Pm-3m LiTl(110) on Ibam Ba2ZnBi2(010)
functional: r²SCAN+rVV10
shortest film–substrate distance: 2.95 Å
interface dipole potential: 0.75 eV

film of WP2 (010) on GdVO4 (110)
functional: r²SCAN+rVV10
shortest film–substrate distance: 1.65 Å
interface dipole potential: 0.28 eV

film of Zr3Al3C5 (0001) on CaNb2O6 (100)
functional: r²SCAN+rVV10
remark: this method failed a lab check: work of separation
work per unit area to separate the interface into two free surfaces: 1.96 J/m2

Fm-3m HfN(100) on P4/mmm TiAlN2(001) [rock salt (100)]
functional: r²SCAN+rVV10
work per unit area to separate the interface into two free surfaces: 1.61 J/m2
shortest film–substrate distance: 2.18 Å
ΔΦ (HfN relative to TiAlN2): 0.57 eV

ZnSnAs2 (110)/cubic CdSe (110) heterojunction
functional: r²SCAN+rVV10 with dielectric-dependent hybrid r²SCAN band edges
remark: not checked against measurements
valence band discontinuity ΔEv (positive if higher in ZnSnAs2): 1.06 eV
conduction band discontinuity ΔEc (positive if higher in ZnSnAs2): -0.06 eV

film of TiO (20-1) on NaRhO2 (10-14)
functional: r²SCAN+rVV10
remark: this method failed a lab check: work of separation
work per unit area to separate the interface into two free surfaces: 2.64 J/m2

film of InSe (0001) [P63/mmc] on Tm2O3 (110)
functional: r²SCAN+rVV10
work per unit area to separate the interface into two free surfaces: 0.42 J/m2
shortest film–substrate distance: 2.98 Å
interface dipole potential: 0.21 eV

film of CaPtF6 (01-12) on Ga2AsP (100) [zincblende (110)]
functional: r²SCAN+rVV10
work per unit area to separate the interface into two free surfaces: 0.48 J/m2
shortest film–substrate distance: 2.11 Å
interface dipole potential: -0.31 eV